Simulation summary

Formula & Symmetry & Method & Volume per atom [Å³ per atom] \\
\hline
Hf1 Mo1 O6 W1 & No. 149 & PET-OMat-S (machine-learned potential) & 12.1 \\